{"formula": "charge-compensated Ba-doped tetragonal HfO2 (P42/nmc) with Ba on 3.12% of cation sites and vacancies on 1.56% of O sites", "case": "in-plane lattice fixed to the polar phase's (111) plane at +2% biaxial strain, most stable orientation of this phase, one Hf31BaO63 special quasirandom structure", "xc": "r2SCAN+rVV10", "remark": "the tetragonal cell is distorted, and is tetragonal only on average", "ECN(Ba)": 8.4, "mean Ba bond length [angstrom]": 2.645, "ECN(Hf)": 6.7, "mean Hf bond length [angstrom]": 2.145, "ECN(O)": 3.4, "mean O bond length [angstrom]": 2.149}
{"formula": "antipolar orthorhombic (Pbca) ZrO2 with Ba on 3.12% of the cation sites and compensating vacancies on 1.56% of the O sites", "case": "clamped to the polar phase's (111) plane at +2% biaxial strain, in its own lowest orientation, one quasi-random Zr31BaO63 cell", "xc": "r2SCAN+rVV10", "ECN(Ba)": 7.5, "mean Ba bond length [angstrom]": 2.642, "ECN(Zr)": 6.6, "mean Zr bond length [angstrom]": 2.157, "ECN(O)": 3.3, "mean O bond length [angstrom]": 2.157}